DFT results

Compound	System	Functional	Remark	Result
SiO2 on Si0.5Ge0.5(001) strained to Si	Si dangling bond (backed by two Si and one Ge, a centre of the Pb family) near the interface, 0.9 Å into the Si0.5Ge0.5 from interface 1, total charge 0, reaction: Si• + NH3 → Si-NH2 + H	r2SCAN	one path at one site in one model; the bonds that change differ from those named; the released atom ends up bonded, not free; may include a change elsewhere in the stack; not checked against measurements	saddle-point energy relative to the neutral dangling bond and NH3 at infinite separation 0.58 eV
As3≡Ga• dangling bond near the HfO2/GaAs(110) interface	1.0 Å into the GaAs from interface 2, the lower (110) face of GaAs against HfO2, total charge 0, reaction: Ga• + NH3 → Ga-NH2 + H	LC-ωPBE	one path at one site in one model; the released atom ends up bonded, not free; not checked against measurements	saddle-point energy relative to the neutral dangling bond and NH3 at infinite separation 1.10 eV; formation energy of the final state from the neutral dangling bond and gas-phase NH3 -0.10 eV